According to SCAN, triclinic Si2Te2I [P-1] (remark: doubtful: the cells may differ in a second way, such as a distortion that only some of them made, so their differences needn't come from the stated change) has a calculated bandgap energy of 1.61 eV.
According to r²SCAN, HfTi3C2N2 [C2/m] has a N(E) within ~0.4 eV of E_F of 0.325 states/eV per atom.